Computed values

| Crystal | Symmetry | experimental value | Theory | Remark | Result |
|---|---|---|---|---|---|
| ZnVS3 | C2221 | - | r²SCAN+rVV10 | - | maximum atomic magnetic moment μ_max 1.10 Bohr magnetons; saturation magnetisation μ_0M_s 0.00 T; energy of the lowest non-ferromagnetic order relative to the ferromagnetic state -15 meV per magnetic atom |
| monoclinic SnMnBi₂S₆ | C2/m | - | r²SCAN+rVV10 | - | maximum atomic magnetic moment μ_max 4.33 Bohr magnetons; saturation magnetisation μ_0M_s 0.00 T; energy of the lowest non-ferromagnetic order relative to the ferromagnetic state -14 meV per magnetic atom |
| triclinic Mn₃SiBi₂ | P1̄ | - | r²SCAN+rVV10 | - | maximum atomic magnetic moment μ_max 3.39 Bohr magnetons; saturation magnetisation μ_0M_s 0.22 T; absolute spin polarisation at the Fermi level 2 %; energy of the lowest non-ferromagnetic order relative to the ferromagnetic state -97 meV per magnetic atom |
| monoclinic Au₂Co₂Se₅ | P2/m | - | r²SCAN+rVV10 | the magnetic order is undecided | maximum atomic magnetic moment μ_max 0.47 Bohr magnetons; saturation magnetisation μ_0M_s 0.03 T; absolute spin polarisation at the Fermi level 65 %; energy of the lowest non-ferromagnetic order relative to the ferromagnetic state 3 meV per magnetic atom |
| orthorhombic IrRhMn₂ | Cmmm | - | r2SCAN | - | maximum atomic magnetic moment μ_max 3.54 Bohr magnetons; saturation magnetisation μ_0M_s 0.00 T; absolute spin polarisation at the Fermi level 0.00 %; energy of the lowest non-ferromagnetic order relative to the ferromagnetic state -73 meV per magnetic atom |
| D019 Co3Pt | P63/mmc | saturation magnetisation = 1.382 T (hexagonal) | r2SCAN | - | maximum atomic magnetic moment μ_max 2.05 Bohr magnetons; saturation magnetisation μ_0M_s 1.47 T; absolute spin polarisation at the Fermi level 43 %; energy of the lowest non-ferromagnetic order relative to the ferromagnetic state 98 meV per magnetic atom |
| hexagonal molybdenum(III) oxide | P6₃22 | - | r²SCAN+U | - | maximum atomic magnetic moment μ_max 1.68 Bohr magnetons; saturation magnetisation μ_0M_s 0.00 T; energy of the lowest non-ferromagnetic order relative to the ferromagnetic state -401 meV per magnetic atom |
| trigonal FeMnF₆ | P3̄ | - | HSE06 | - | maximum atomic magnetic moment μ_max 4.13 Bohr magnetons; saturation magnetisation μ_0M_s 0.22 T; energy of the lowest non-ferromagnetic order relative to the ferromagnetic state -35 meV per magnetic atom |
| monoclinic RuAlO₄ | P2/c | - | r²SCAN+U | - | maximum atomic magnetic moment μ_max 1.53 Bohr magnetons; saturation magnetisation μ_0M_s 0.00 T; energy of the lowest non-ferromagnetic order relative to the ferromagnetic state -32 meV per magnetic atom |
| Mg2VSe4F | Pm | - | r²SCAN+rVV10 | the magnetic order is undecided | maximum atomic magnetic moment μ_max 2.36 Bohr magnetons; saturation magnetisation μ_0M_s 0.08 T; absolute spin polarisation at the Fermi level 6 %; energy of the lowest non-ferromagnetic order relative to the ferromagnetic state -39 meV per magnetic atom |
| Nd2PdPb | Pmn21 | - | r2SCAN | 4f moments left out; the magnetic order is undecided | maximum atomic magnetic moment μ_max 0.08 Bohr magnetons; saturation magnetisation μ_0M_s 0.04 T; absolute spin polarisation at the Fermi level 30 % |
| rhombohedral Co₂Zn₅O₈ | R3m | - | r²SCAN+U | the magnetic order is undecided | maximum atomic magnetic moment μ_max 3.03 Bohr magnetons; saturation magnetisation μ_0M_s 0.00 T |
| orthorhombic SnCr₃C | Cmcm | - | r2SCAN | - | maximum atomic magnetic moment μ_max 2.39 Bohr magnetons; saturation magnetisation μ_0M_s 0.00 T; absolute spin polarisation at the Fermi level 0.00 %; energy of the lowest non-ferromagnetic order relative to the ferromagnetic state -146.4 meV per magnetic atom |
| hexagonal Zr₂Ba₅P₃ | P6̄m2 | - | r2SCAN | the magnetic order is undecided | maximum atomic magnetic moment μ_max 0.26 Bohr magnetons; saturation magnetisation μ_0M_s 0.02 T; absolute spin polarisation at the Fermi level 17 %; energy of the lowest non-ferromagnetic order relative to the ferromagnetic state 1 meV per magnetic atom |
| TiMo3Sn2 | P3m1 | - | r2SCAN | the magnetic order is undecided | maximum atomic magnetic moment μ_max 0.76 Bohr magnetons; saturation magnetisation μ_0M_s 0.02 T; absolute spin polarisation at the Fermi level 3 %; energy of the lowest non-ferromagnetic order relative to the ferromagnetic state 0.0 meV per magnetic atom |
| tetragonal RhMnLaO₄ | P4/nmm | - | r²SCAN+U | the magnetic order is undecided | maximum atomic magnetic moment μ_max 3.71 Bohr magnetons; saturation magnetisation μ_0M_s 0.58 T; absolute spin polarisation at the Fermi level 71 %; energy of the lowest non-ferromagnetic order relative to the ferromagnetic state 0.0 meV per magnetic atom |